Calculated properties

We ran r2SCAN on SnGa2Au2La (space group P-3m1) and found that its electron occupation of the 5d subshell per lanthanum atom is 2.3, its occupied La 5d band center relative to the Fermi level is -2.69 eV, its electron occupation of the 4f subshell per lanthanum atom is 0.2, its occupied La 4f band center relative to the Fermi level is -1.80 eV, its electron occupation of the 5d subshell per gold atom is 9.6 and its occupied Au 5d band center relative to the Fermi level is -5.11 eV.
When Ru3Mg4Ca4H22 (space group P-43m) is calculated with r2SCAN+SOC, the spin splitting of the valence band is 6 meV and the energy separation of the spin-split conduction bands is 0.00 meV.
When BiPt2Ca2 (space group C2/c) is calculated with r2SCAN, the average volume per atom is 23 Å^3/atom.
We ran r2SCAN on GaMg5 (space group Cmmm) and found that its plasma energy is 7.39 eV, its r.m.s. Fermi speed is 10.9 ×10⁵ m/s, its ρ·λ is 10.1 ×10⁻¹⁶ Ω m², its minimum unscreened plasma frequency is 7.33 eV, its ωp,max is 7.48 eV and its product of bulk resistivity and mean free path (ρ0λ) along the optimal axis is 9.99 ×10⁻¹⁶ Ω m².
We ran r2SCAN+U on MnLaSbO6 (space group P312) and found that its band gap pressure coefficient is 28.3 meV/GPa, its theoretical band gap volume deformation potential is -4.15 eV, its theoretical logarithmic volume derivative of the minimum direct bandgap is -4.27 eV, its volume scaling exponent of the magnetic moment is 0.37 and its bulk modulus of elasticity is 147 GPa.
When Al3RhY (space group Pnma) is calculated with r2SCAN, the unscreened free-carrier plasma energy ħω_p is 3.42 eV, the smallest principal value of unscreened ħω_p is 2.50 eV, the ħω of the lowest plasmon is 15.46 eV, the plasmonic quality factor −ε1/ε2 at 633 nm is 0.30, the solar absorptance of an opaque sample is 43 % and the luminous transmittance T_lum for a 10 nm thin film is 38 %.
We ran r2SCAN on Mn11ScB (space group P1) and found that its plasma energy is 0.94 eV, its r.m.s. Fermi speed is 0.92 ×10⁵ m/s, its ρ·λ is 55.3 ×10⁻¹⁶ Ω m², its minimum unscreened plasma frequency is 0.83 eV, its ωp,max is 1.03 eV and its product of bulk resistivity and mean free path (ρ0λ) along the optimal axis is 47.3 ×10⁻¹⁶ Ω m².
We ran r2SCAN+U+rVV10 on MnCu2Rb3Br8 (space group P-3m1) and found that its formation energy is -1.2 eV per atom.